Simulation summary

We ran r²SCAN, with independent particles on AlB2-type ScB2 (P6/mmm) and found that its film k at 365 nm is 1.90 and its film refractive index at 365 nm is 2.61. We ran r²SCAN, with independent particles on hexagonal HfZrTi10 (P-6m2) and found that its film k at 365 nm is 3.12 and its film refractive index at 365 nm is 2.45. We ran r²SCAN+U with the gap of HSE06, with independent particles on Ruddlesden–Popper Sr3V2O7 and found that its film k at 365 nm is 0.00 and its film refractive index at 365 nm is 2.45. We ran r²SCAN, with independent particles on CaTa2B6 (Immm) and found that its film k at 365 nm is 2.02 and its film refractive index at 365 nm is 2.52. When rhombohedral AgZn3V4O12 (R-3) is calculated with r²SCAN+U with the gap of HSE06, with independent particles, the film k at 365 nm is 1.04 and the film refractive index at 365 nm is 3.00. We ran r²SCAN, with independent particles on tetragonal NaCaBi2 (P4/mmm) and found that its film k at 365 nm is 1.57 and its film refractive index at 365 nm is 2.09. When TaRuB (Pmma) is calculated with r²SCAN, with independent particles, the film k at 365 nm is 3.16 and the film refractive index at 365 nm is 3.61. When hexagonal dicobalt germanide is calculated with r²SCAN, with independent particles, the film k at 365 nm is 2.17 and the film refractive index at 365 nm is 2.49. We ran r²SCAN, with independent particles on antiperovskite Ti3AlN and found that its film k at 365 nm is 2.74 and its film refractive index at 365 nm is 2.63. We ran r²SCAN, with independent particles on cubic ScZrRu2 (Fm-3m) and found that its film k at 365 nm is 2.55 and its film refractive index at 365 nm is 3.84. We ran r²SCAN+U with the gap of HSE06, with independent particles on Ba3Mo2O7 (I4/mmm) and found that its film k at 365 nm is 0.39 and its film refractive index at 365 nm is 2.20. When PuIn2Bi (P4/mmm) is calculated with r²SCAN, with independent particles, the film k at 365 nm is 3.09 and the film refractive index at 365 nm is 1.86.